DFT results

compound, symmetry, method, remark, mixing enthalpy with respect to Cmcm AgSb and Cmcm CuSb [meV atom⁻¹]
Cu3AgSb4, Cm, HSE06, doubtful: it includes the strain energy of another functional's geometry, 18.00